When AgAu [P4/nmm] (periodic 4/4 multilayer) is calculated with PBEsol, the volume per atom is 16.8 Å3/atom.
We ran LDA on a 2D form of ordered GaTe0.5Se0.5 (remark: doubtful: it includes the strain energy of another functional's geometry) and found that its enthalpy of formation is -0.35 eV atom⁻¹.
We ran SevenNet-0 (machine-learned potential) on AlGaIn2O6 [R3] and found that its volume per atom is 11.1 Å3/atom.
When HgSeTeZn [P3m1] is calculated with PBEsol, the enthalpy of formation is -0.29 eV atom⁻¹.